Computed values

1. Al5W [P6322], anti-site disordering, degree of long-range order η = -0.01, 1 for perfect order, 0 for a random alloy: DFT-PBEsol (remark: a cell changed shape, which a film might not allow) shortest distance from W to the nearest W 2.64 Å, shortest distance from W to the nearest Al 2.62 Å, shortest distance from Al to the nearest Al 2.60 Å
2. Si2W [I4/mmm], randomly distributed W vacancies, defect-to-lattice-site ratio 3.2:100, corresponding to 10% of the tungsten positions: DFT-PBEsol shortest distance from W to the nearest W 3.15 Å, shortest distance from W to the nearest Si 2.56 Å, shortest distance from Si to the nearest Si 2.43 Å